[DD-r2SCAN] C in Fd-3m, Al on C's site, net spin 1 μB at charge 0 and 0 μB at charge -1 (remark: such values missed their lab check): vertical optical emission energy, conduction band to defect, charge 0 before capture = 4.31 eV, E_abs for electron photoemission to the conduction band from q = -1 (vertical) = 4.79 eV, vertical PL energy, valence band hole captured by the defect at q = -1 = 0.80 eV, Franck-Condon photoionization energy for hole release from charge 0 = 1.27 eV
[r2SCAN-D4//ωB97X-D3(BJ)] Cl-loss channel forming Si(SiH₃)Cl₂⁻ in DEA to gaseous Si(SiH₃)Cl₃ (remark: not checked against measurements): thermodynamic threshold (T = 0 K) = 2.21 eV
[LAK on r2SCAN geometries] a-In–Ga–Zn–O with cation ratio In:Ga:Zn = 1:1:2, O atom (bonded to 1 In and 2 Ga at 1.87 to 2.03 Å), quenched sample no. 4, free of defects (remark: such values missed their lab check; a learned potential made the glass): C_Q(¹⁷O) = 5.09 MHz
[r2SCAN + T-matrix and Boltzmann transport] B4 zinc monoxide, Ta_Zn, +3 charge state, 1 × 10²⁰ defects per cm³, at 300 K within the relaxation time approximation, excluding scattering by free carriers (remark: this method missed its lab check on dopants that give free carriers; the defect's scattering is probably a little low): frequency up to which the spectral thermal conductivity integrates to 50% of κ_lat = 2.2 THz, phonon MFP at 50% thermal conductivity accumulation = 31 nm
[r2SCAN-D4//ωB97X-D3(BJ)] Cl⁻ production by DEA to gas-phase IrCl₂ with IrCl as the neutral fragment (remark: not checked against measurements): thermodynamic threshold (T = 0 K) = 0.61 eV
[a collision-limit estimate on r2SCAN-D4//PBE0-D3(BJ)] gas-phase reaction CoMe(CO)4 → Co(CO)4 + Me (remark: not checked against measurements): upper limit of log10 k∞ (k∞ in s⁻¹) at 200 °C = 0.8, upper limit of log10 k∞ (k∞ in s⁻¹) at 300 °C = 3.9, upper limit of log10 k∞ (k∞ in s⁻¹) at 400 °C = 6.2
[transition-state theory on r2SCAN+rVV10] bare Ru(0001), reaction Ru(EtCp)(NC4H4) → Ru(EtCp)* + NC4H4* (Ru(EtCp)(NC4H4) = (ethylcyclopentadienyl)(pyrrolyl)ruthenium) at a full inhibitor layer of bis(dimethylamino)dimethylsilane (bound by SiMe2(NMe2)2 → SiC6H17N2* + ½ H2; 1.9 per nm²), less one molecule per cell,, 1.57 nm² cell, gas at 10 Pa (remark: not checked against measurements; an unconfirmed saddle; with estimated vibrations): activation energy for reaction out of the adsorbed state from the Arrhenius equation at 250 °C = 1.38 eV, log₁₀ of the Arrhenius prefactor for the surface reaction starting from the adsorbed state, in s⁻¹, at 250 °C = 13.1, log10 of the forward rate constant from the adsorbed state (s⁻¹) at 250 °C = -0.2, log k_b (base 10, backward reaction, s⁻¹) at 250 °C = -10.2, log10 of the reactive sticking probability at 250 °C = -3.0
[HSE06 (relaxed in HSE06)] interstitial H in amorphous In-Zn oxide (In:Zn = 2:1), mean over sites (remark: a learned potential made the glass; not checked against measurements; the RPA puts such levels lower in energy; some of its traps are shallow in r2SCAN, and may ionise in a larger cell): charge-state transition level (+/-) under the CBM = -0.97 eV, E_C − ε(+1/-1) after any downhill hop in each charge state = -0.98 eV, +1/-1 charge-state transition level measured downward from the CBM (non-hydride configurations excluded at -1) = -1.30 eV
[HSE06] hexagonal lanthanum sesquioxide, Si_La–Hᵢ, ground-state configuration in each charge state (remark: not checked against measurements): relaxation volume of the defect with charge +2, electron chemical potential at the VBM = 2.4 Å³, Ω_rel for q = +2 with E_F at the conduction-band minimum = 4.1 Å³, gradient of formation energy against tensile biaxial strain, (001) plane, charge +2, p-type limit (E_F at VBM) = 231 meV/%, minimum ∂E_form/∂ε over orientations, uniaxial tension along [100] with lateral relaxation, charge state +2, Fermi level at E_v = -8 meV/%, maximum strain derivative of the defect formation energy over orientations, uniaxial tension along [100], charge state +2, Fermi level at the VBM = 65 meV/%
[r2SCAN ΔSCF] a-In–Ga–Zn–O with cation ratio In:Ga:Zn = 3:1:1, O atom (neighbours In at 2.03 Å (which has 5 O), In at 2.04 Å (4 O), In at 2.15 Å (6 O); 2.81 Å from the defect) at an O vacancy holding one H (charge -1; as H on metal; the missing O was bonded to 3 In and 1 Ga; nearest metals Ga at 1.7 Å, In at 2.4 Å, In at 2.6 Å, In at 2.9 Å and In at 3.4 Å) (remark: not checked against measurements; a learned potential made the glass; it may ionize in a larger cell; metals trap two of the electrons, and in HSE06 such forms are almost never as stable as charge +1; includes a lasting rearrangement of the glass; without the cell's charged background, about 0.2 eV higher per unit of positive charge): core-electron binding energy shift ΔCEBE of O 1s from the O mean in the defect-free film = -1.09 eV
[PBEsol on r2SCAN+rVV10 geometries] SrTiO₃-based perovskite alloy with 1 Nb on the Ti sublattice and 1 N on the O sublattice per 4 formula units, zero-stress geometry in P4, lowest-energy atomic arrangement found, axes chosen so that a_pc ≤ b_pc ≤ c_pc (remark: not checked against measurements): average Born effective charge of N along the a axis = -2.15 e, mean Born effective charge Z*_bb of N = -2.15 e, average c-axis Born charge of nitrogen = -5.99 e
[optB88-vdW//rev-vdW-DF2] SiH₂Cl/C54-TiSi₂(111) (Si-terminated, Si precoverage 8.8 nm⁻²), in-plane cell area 1.36 nm² (remark: the same calculation in rev-vdW-DF2 missed its lab check on clean surfaces): ΔE_form with SiH₄, HCl and H₂ gases as the energy reference = -1.44 eV, shift in adsorption energy vs. the clean surface (positive if weaker) = -0.09 eV
[r2SCAN+rVV10] surface with Miller indices (010) of ZrO₂ in its monoclinic P21/c structure, bare, lowest termination found (remark: not checked against measurements): surface energy = 1.62 J/m²
[B2GP-PLYP-D3(BJ)//ωB97X-D3(BJ)] gas-phase dissociative ionization e⁻ + GeH3(SMe) → GeH3 + SMe⁺ + 2 e⁻ (remark: not checked against measurements): thermodynamic threshold (T = 0 K) = 12.28 eV
[PBEsol + Landauer transport] NiSi (MnP-type) (111) twin GB with O interstitials, with 2.63 solute atoms per square nanometre (remark: the same calculation in r2SCAN missed its lab check on pure metals' clean boundaries; may not be converged): ΔRA relative to the clean boundary = 0.24 fΩ m², specific resistance = 1.71 fΩ m², 1 − T̄ (T̄ = mean electron transmission probability) = 51.5 %, area-normalized Landauer conductance = 0.3009 ×10¹⁵ S/m²
[r²SCAN] baddeleyite-type hafnium(IV) oxide, B_Hf, net magnetization 1 μB (q = 0), 0 μB (q = -1) (remark: it has rearranged away from the named sites; such values missed their lab check): effective vibrational energy ħΩ of the charge 0 state along the 0/-1 configuration coordinate = 25 meV, E_rel (q = -1, from the q = 0 geometry) = 1.24 eV, S (q = -1, from the q = 0 geometry) = 34, effective vibrational energy ħΩ of the charge -1 state along the 0/-1 configuration coordinate = 31 meV, PL FWHM (0 K, electron capture, initial charge 0) = 0.58 eV
[LAK] hexagonal Cu₄Zr₃Ge₂ in #189, DFT-r2SCAN optimised crystal structure: (ρ₀λ)_a, constant mean free path = 32.4 ×10⁻¹⁶ Ω m², ρ₀λ product along c (constant mean free path approximation) = 33.1 ×10⁻¹⁶ Ω m², resistivity-mean free path product ρλ in the constant-λ approximation (from the orientationally averaged conductivity) = 32.6 ×10⁻¹⁶ Ω m²
[PBE0-D3(BJ)//ωB97X-D3(BJ)] the gas-phase dissociative electron attachment e⁻ + ReO3(NH2) → ReO2(NH2)⁻ + O (remark: not checked against measurements): thermodynamic threshold (T = 0 K) = 4.30 eV
[HSE06] 4H-SiC in P63mc, interstitial W, in its lowest form at each charge (remark: not checked against measurements): minimum eigenvalue of the elastic dipole tensor P(q = +1), electron chemical potential at the VBM (positive for a defect that expands the host) = 9.8 eV, elastic dipole P_mid (intermediate eigenvalue, positive for outward expansion of the crystal), charge +1, E_F = VBM = 27.8 eV, largest principal value of the elastic dipole tensor in charge state +1 with the Fermi level at the VBM (positive for lattice expansion) = 27.8 eV
[ωB97X-D3(BJ)] MoOF₄ + SiH₄ → MoH(SiH₃O)F₄ addition transition state in the gas phase, on the singlet surface: breaking Si–H bond length = 1.76 Å, Mayer bond order of the scissile silicon–hydrogen bond = 0.37, distance between the Mo and H atoms of the bond being made = 1.81 Å, MBO of the forming Mo–H bond = 0.58, distance between the Si and O atoms of the bond being made = 1.91 Å, MBO of the forming Si–O bond = 0.55
[a collision-limit estimate on ωB97M(2)//PBE0-D3(BJ) with Lindemann falloff] gas-phase reaction SiHBr3 → SiHBr2 + Br (remark: not checked against measurements): log10 of the upper-bound first-order rate constant (s⁻¹) at 300 °C under 100 Pa of N₂ = -19.1
[optB86b-vdW] AbA AbA-stacked MoSe₂ bilayer at 0° twist, stacking sequence read from the bottom up, capital letters denote anions (remark: not checked against measurements; sensitive to the choice of valence shells): relative stacking energy (AbA BcB set to zero) = 74.48 meV per unit cell, van der Waals gap (distance between facing atomic planes) = 3.794 Å
[DD-RSH-CAM] monoclinic ordered Sc₀.₁₂₅Al₀.₈₇₅N in #8, Clᵢ, atomically ordered alloy (remark: a lower state may be missing; not converged with the cell's size; the guest may have taken a host atom's site; this method missed its lab check): charge-state transition level (3+/2+) referenced to the VBM = 1.41 eV, charge-state transition level (3+/2+) under the CBM = 4.61 eV, charge-state transition level (2+/0) referenced to the VBM = 2.83 eV, charge-state transition level (2+/0) under the CBM = 3.18 eV
[rev-vdW-DF2//r2SCAN+rVV10] initially clean Ni(100) after adsorption of 1.0 H atoms per nm², removal of one surface atom as Ni(g), surface area of 0.96 nm² per cell (remark: not checked against measurements; an upper bound): lowest removal energy found among the sites, with any ligands supplied by the surface = 5.45 eV